Computed values

According to optPBE-vdW, CsKZn$_2$SbP (space group C2/m, monoclinic) (remark: doubtful: it includes the strain energy of another functional's geometry) has an alloy formation enthalpy from the P$\bar{3}$m1 parent compounds CsKZn$_2$Sb$_2$ and CsKZn$_2$P$_2$ of 20.01 meV per atom.
At the HSE06 level, Cs2K2Zn4SbP3 (space group Cm) (remark: doubtful: it includes the strain energy of another functional's geometry) shows an alloy formation enthalpy from the P$\bar{3}$m1 parent compounds CsKZn$_2$Sb$_2$ and CsKZn$_2$P$_2$ of 26.46 meV per atom.